PBEsol run on Al2In6Sb7As (space group Cm) finished: energy of mixing from In8Sb7As and Al8Sb7As in the Fmm2 structure = 3.552 meV/atom
PBEsol run on GaPO4(100) (space group I-4), 4.9 Å film finished: mean distance to the nearest neighbour = 1.582 Å, distance between the film's outermost nuclei = 4.329 Å, shortest distance between two atoms = 1.464 Å
PBEsol run on CuPt-ordered InGaAs2 (space group R3m) finished: lattice constant a = 4.161 Å, lattice constant c = 20.43 Å
LDA run on Co2NiSi6 (cobalt nickel silicide) (space group Immm), (110) face, 6.1 Å film finished: mean distance to the nearest neighbour = 2.265 Å, distance between the film's outermost nuclei = 4.424 Å, shortest distance between two atoms = 2.249 Å
PBEsol run on LiNbO3-type MgTiO3 (space group R3c) finished: density = 3.929 g/cm³, mean distance to the nearest neighbour = 1.890 Å, lattice constant a = 5.068 Å, lattice constant c = 13.70 Å, mean distance from Mg to its 6 nearest neighbours = 2.093 Å; vs observed: a = 5.077, c = 13.716 Å (LiNbO3-type, quenched from 21 GPa and 1600 °C, measured at ambient pressure, powder X-ray diffraction); MgTiO3 (hexagonal, R-3): density = 3.85 g/cm³ (298 K)
WC run on intermetallic LaCuAl3 (space group I4mm) finished: density of states within about 0.2 eV of the Fermi level = 0.283 states/eV per atom
PBE run on intermetallic Ni5Al3 (space group Cmmm), substitutional Cu impurity at the Ni site (next to 6 Al and 7 Ni), under -2% of biaxial strain in the (001) plane ({110} on the underlying tetragonal axes), 10% Cu finished: density of states within about 0.4 eV of the Fermi level = 0.505 states/eV per atom
PBEsol run on ZnSe (zinc selenide), substitutional In impurity at the Zn site, 1 in 16 finished: theoretical widest gap near the Fermi level = 0.957 eV, theoretical gap between filled and empty levels = 0.000 eV; vs observed: undoped ZnSe (F-43m): band gap = 2.7 eV (bulk)